Simulation summary

Crystal, Space group, Case, Method, E_surf [J/m²]
Bi₃Pd₁₂Sn, P4/mmm, (114) surface plane, r2SCAN meta-GGA, 0.9